First-principles data

Crystal, Space group, System, Functional, Remark, Result
barium rhenium oxide (Ba2ReO4), "I4/mmm, tetragonal", (001)-oriented surface, r²SCAN, -, E_surf 0.51 J/m2
iron germanide (Fe3Ge), "Pm-3m, cubic", -, r²SCAN, -, shear modulus 74 GPa; Young's modulus E 194 GPa
hafnium niobium oxide (HfNb2O7), "Ima2, orthorhombic", -, r2SCAN+rVV10, -, total magnetic moment per atom 0.00 μB/atom
MgSc2NbO5N, P1, -, r²SCAN, -, ΔH_f -3.04 eV per atom
bismuth nickel scandium oxide (BiNi2ScO6), "R3, rhombohedral", -, r2SCAN+U, -, maximum local magnetic moment 1.68 Bohr magnetons; J_s 0.00 T; magnetic energy difference ΔE = E_other − E_FM (lowest-energy other order) -27 meV per magnetic atom
Sr5As2S2, "P-4m2, tetragonal", -, r²SCAN, -, theoretical bandgap energy 0.69 eV
NaCu3Mg2Ru2O12, "Pn-3, cubic", -, r2SCAN+U, -, total magnetic moment per atom 0.00 μB/atom
intermetallic ZrTaCo2, "P21/m, monoclinic", -, PBEsol, -, incompressibility 191 GPa
AlV2B2O8, P21/c, -, HSE06, the magnetic order is undecided, maximum local magnetic moment 1.50 Bohr magnetons; J_s 0.30 T; magnetic energy difference ΔE = E_other − E_FM (lowest-energy other order) 0.0 meV per magnetic atom
SrPbAc2Ni2Ru2O12, "P-1, triclinic", -, r²SCAN, the magnetic order is undecided, total magnetic moment per atom 0.00 μB/atom
potassium manganese fluoride (KMnF6), "R-3, rhombohedral", -, r²SCAN, the magnetic order is undecided, total magnetic moment per atom 0.25 μB/atom
Sc2ZrFe3Ge3, Pnma, -, r²SCAN, the magnetic order is undecided, maximum local magnetic moment 2.74 Bohr magnetons; J_s 0.57 T; absolute DOS spin polarization at E_F 34 %; magnetic energy difference ΔE = E_other − E_FM (lowest-energy other order) -1 meV per magnetic atom
zinc ruthenium oxide (Zn2Ru2O5), "Pca21, orthorhombic", -, r²SCAN, -, atomic volume 10.9 Å^3/atom
Mg8GeSi3O16, Cm, -, r²SCAN, -, shear modulus 111 GPa; Young's modulus E 272 GPa
sodium bismuth oxide (NaBiO2), "Cc, monoclinic", -, r2SCAN+rVV10, -, ΔH_f -1.50 eV per atom
calcium cobalt oxide (Ca3Co2O5), "P-3m1, trigonal", -, r2SCAN+U, -, atomic volume 11.9 Å^3/atom
barium nickel indium oxide (BaNiInO4), "R-3, rhombohedral", -, r2SCAN+U, the magnetic order is undecided, total magnetic moment per atom 0.14 μB/atom
MgCrC2O6, "C2/m, monoclinic", -, r2SCAN+U+rVV10, -, ΔH_f -1.96 eV per atom
HfP2S6, R3, -, r2SCAN+rVV10, -, density ρ 3.43 g/cc; cohesive energy 4.37 eV per atom
BaSrTbBiO6, F-43m, -, r²SCAN, -, density ρ 7.25 g/cc; energy relative to competing phases 56 meV per atom
Ge2MoO7, "I212121, orthorhombic", -, r2SCAN+rVV10, -, ΔH_f -1.84 eV per atom
BeB2C2, "Pmmn, orthorhombic", -, r2SCAN+rVV10, -, ΔH_f -0.15 eV per atom
sodium gallium chromium oxide (NaGaCr2O4), "P21/m, monoclinic", -, r2SCAN+U, -, theoretical smallest valence-to-conduction band separation at the same k-point 1.49 eV
TaCO4, "R-3m, rhombohedral", -, r2SCAN+rVV10, -, ΔH_f -2.27 eV per atom